According to HSE06 hybrid DFT, BaLaHOF2 (P21/m) has a calculated band gap of 5.28 eV.
At the r2SCAN meta-GGA level, the (210) BaSrSiO4 surface (Pnma) shows a surface energy of 0.83 J/m².
At the r²SCAN+U level, FeGa3O6 (P21/m) shows a bulk modulus of 176 GPa.
According to HSE06 hybrid DFT, SnClF2 (Cm) has a calculated band gap of 4.22 eV.
At the the study of adsorption in HSE06+D4 (starting from r²SCAN+rVV10's structures) level, the (001) NaCuReCl6 surface (P21) (slab: large) shows an adsorption energy of CO by HSE06+D4 of -0.80 eV.
At the r2SCAN meta-GGA level, the (001) surface of Cs2Rb2Ge4Ta2O15 (C2) shows an adsorption energy of H2O by the try's functional of -0.72 eV.
According to r²SCAN+rVV10, RaAc5Sb2Te4 (P4/mmm) has a surface energy of the lowest termination of the easiest face of 0.41 J/m² and a work function of the lowest termination of the easiest face of 1.72 eV.
According to r2SCAN meta-GGA, perovskite LaErO3 (remark: 4f moments left out) has a magnetic moment of 0.00 μB per atom.